First-principles data

GeNi3Te2, isolated sheet, bilayer, parallel stacking, Te over Ge by LDA => average DOS within approximately ±0.2 eV of the Fermi level 0.570 states/eV per atom, adhesion energy between the two layers 0.376 J m-2